* tungstenite (tungsten disulfide) in P6<sub>3</sub>/mmc, Ni<sub>i</sub>, μ<sub>i</sub> = μ<sub>i</sub>(pure element) for every species: r2SCAN+rVV10 with HSE06 band edges (remark: a lower state may be missing; not checked against measurements) energy of defect formation with the Fermi level at the gap centre 0.64 eV, favored charge state for the Fermi level at the gap center 0.00 e
* Ge<sub>4</sub>Se<sub>3</sub>S in P-1, C<sub>i</sub>, atomically ordered alloy, each species in equilibrium with its pure elemental phase: rev-vdW-DF2 with HSE06 band edges (remark: a lower state may be missing; not checked against measurements) energy of defect formation with the Fermi level at the gap centre 2.87 eV, favored charge state for the Fermi level at the gap center -2 e
* wurtzite cadmium sulphide, O<sub>S</sub>, μ<sub>i</sub> = μ<sub>i</sub>(pure element) for every species: rev-vdW-DF2 with HSE06 band edges (remark: not checked against measurements) energy of defect formation with the Fermi level at the gap centre -0.66 eV, favored charge state for the Fermi level at the gap center 0.00 e
* zinc-blende BP in F-43m, Cl on P's site, with the pure elements as reservoirs: rev-vdW-DF2 with HSE06 band edges (remark: not checked against measurements) energy of defect formation with the Fermi level at the gap centre 4.31 eV, favored charge state for the Fermi level at the gap center 1 e